First-principles data

Formula & Space group & System & Method & Remark & Defect formation energy [eV] \\
\hline
CaZn2Al2 & I4/mmm & point defect V_{Ca}^×, 25-atom supercell, elemental reference states & vdW-DF2 & doubtful: it includes the strain energy of another functional's geometry & 2.25 \\
AgZn4 & I4/mmm & point defect V_{Ag}^×, 25-atom supercell, Ag-rich conditions & GGA-PBEsol & - & 0.57 \\
Ba3Sc2WO9 & P-3m1 & point defect V_{Sc}^×, 30-atom supercell, elemental reference states & GGA-PBEsol & - & 13.47 \\
Ti8PdNi3 & P4/mmm & point defect Pd_{Ti}^× (site 2 of 4), 48-atom supercell, elemental reference states & BEEF-vdW & doubtful: it includes the strain energy of another functional's geometry & 0.18 \\